## rhombohedral Co6PdPtSi8 (R3, rhombohedral)
GGA-PBEsol results
remark: doubtful: it includes the strain energy of another functional's geometry
energy of mixing from Co3PdSi4 and Co3PtSi4 in the R3 structure: -0.421 meV/atom